When the loss of one H atom from adsorbed HCOO to the Ir(111) surface, leaving CO2* and H*, at a fluorine precoverage of 13.6 atoms per nm² (simulation cell of 1.03 nm² in the surface plane) is calculated with harmonic transition-state theory on rev-vdW-DF2 (remark: this method missed its lab check on clean surfaces' barriers; the barrier may be too high, as the path starts above the reactants' lowest state; the saddle is mainly another motion than the bond's breaking), the log10 of the forward rate constant in s⁻¹ (200 °C) is -6.8, the log10 of the forward rate constant in s⁻¹ (300 °C) is -3.0, the log10 of the forward rate constant in s⁻¹ (400 °C) is -0.4 and the log10 of the backward rate constant in s⁻¹ (300 °C, per site at unit coverages) is -2.6.